First-principles data

Formula & Symmetry & Case & Theory & Remark & Result \\
\hline
bare bixbyite In2O3(111) & - & Hf atom (in Cl3Hf; bonded to 3 Cl, and to 3 O of the surface) of reacted HfCl4 (split into Cl3Hf (on In and O) and Cl (on In)), coverage 0.56 per nm² & HSE06 ΔSCF on r2SCAN+rVV10 geometries & its lab check passed, but had no case like this; its calibration, in a metal, may not carry over; other products may be lower; less sure for a transition metal in a compound & Hf 4f7/2 binding energy (referenced to the vacuum level of the adsorbate-free surface, calibrated to one measured line) 22.14 eV \\
α-Ti & P63/mmc & Cr migration by the vacancy mechanism, path: the lowest for long-range travel within one plane, on Ti's site, paired with a vacancy of Ti & DFT-PBEsol & a rival form or path lies close; this method missed its lab check & migration barrier at a hydrostatic volumetric strain of -1.5% 0.523 eV; migration barrier at a hydrostatic volumetric strain of +1.5% 0.502 eV; migration barrier E$_m$ (ε$_{biaxial}$ = -2%, (001) plane) 0.530 eV; migration barrier E$_m$ (ε$_{biaxial}$ = +2%, (001) plane) 0.493 eV; lowest migration barrier over all orientations with uniaxial stress along [100] giving -1% strain 0.520 eV; lowest migration barrier over all orientations with uniaxial stress along [100] giving +1% strain 0.570 eV \\
bare cubic TaN(100), distorted & - & Si atom (bonded to 3 H and N, and to N of the surface) of intact adsorbed SiH3(NiPr2), coverage 0.65 per nm² & r2SCAN ΔSCF on r2SCAN+rVV10 geometries & its lab check passed, but had no case like this; the thin slab distorts; the surface is metastable, as it has a lower form; the slab is probably too thin, so it may be 0.4 eV off; at best metastable, as a reacted form is lower & BE(Si 2p3/2) relative to the Fermi edge with single-line experimental calibration 101.79 eV \\
free sheet of graphene & - & etch step O2(g) → 2 O (each on 2 C) (O2 breaking its O-O bond), 1.30 nm² cell & r2SCAN+rVV10 & not checked against measurements & ΔE$_{ads}$ before reaction (negative if bound) -0.12 eV; energy of reaction, separated reactants to product 1.86 eV \\
the reaction Ti(N(CH3)2)2Cl2* → Ti(N(CH3)2)2Cl* + Cl* on Si-terminated C54-TiSi2(111) precovered with 13.9 H per nm² & - & 1.36 nm² cell & optB88-vdW//rev-vdW-DF2 & the same calculation in rev-vdW-DF2 missed its lab check on clean surfaces' barriers; the surface itself rearranges; may include a further rebuilding of the surface; it binds differently on the clean surface & transition-state energy relative to that on the clean surface, both referenced to the gas phase 1.05 eV \\
Ru substituting for Co at the coincidence interface of B20 CoSi(001) with Ti-terminated TiN(111) & - & substituting on the most open Co site, one solute atom per 1.15 nm², matched at 6:15 surface cells, rotated by 0°, TiN strained by 1.5% and -2.4% & DFT-r2SCAN & not checked against measurements; an idealized interface, with no sites tried inside the TiN; r2SCAN probably overstates its magnetism; the host has moments that may be an artifact; the interface was relaxed in a higher electronic state & energy of the segregated solute minus that of the solute on a substitutional site in bulk CoSi -0.83 eV \\
the aqueous cleavage of the Si-O bond of SiF3-OSiH3 (a cluster model of SiO2) by acid hydrolysis with H3O⁺ & - & 6 further explicit waters, etchant at 1 mol/L, associative path & r2SCAN-D4/SMD//B3LYP-D4 & this method missed its lab check; in ωB97M-V/SMD it lies below a neighboring minimum, so is no barrier from that side; probably too high, as the hydronium must stay beside the bond & relative Gibbs energy of TS2 (hydrogen transfer, 25 °C, separated reactants as zero) 14.7 kJ mol⁻¹ \\
diffusion of the pair of substitutional Si and a vacancy on Ru sites along the Σ3 (112)[1-10] symmetric tilt grain boundary in CsCl-type RuAl & - & - & RPBE & not checked against measurements; the defect's lowest form includes an antisite, and might come apart & ΔE$_{seg}$ (reference: same defect in bulk RuAl, negative = segregation favored) -1.27 eV \\